[r²SCAN shifted to the HSE06 gap] cubic RbAmO3 (Pm-3m): direct contribution to the absorption coefficient at 589 nm = 0.00 per μm, ideal solar cell efficiency for a 0.5 μm thick absorber with direct absorption only = 11.6 %
[r²SCAN+rVV10 shifted to the HSE06 gap] cubic Cs2TlAsBr6 (Fm-3m): direct contribution to the absorption coefficient at 589 nm = 9.2 per μm, ideal solar cell efficiency for a 0.5 μm thick absorber with direct absorption only = 31.5 %
[r²SCAN shifted to the HSE06 gap] cubic CeRhSb (F-43m): direct contribution to the absorption coefficient at 589 nm = 36 per μm, ideal solar cell efficiency for a 0.5 μm thick absorber with direct absorption only = 27.2 %
[r²SCAN+U+rVV10 shifted to the HSE06 gap] cubic Cs2MnPdBr6 (Fm-3m): direct contribution to the absorption coefficient at 589 nm = 21 per μm, ideal solar cell efficiency for a 0.5 μm thick absorber with direct absorption only = 13.1 %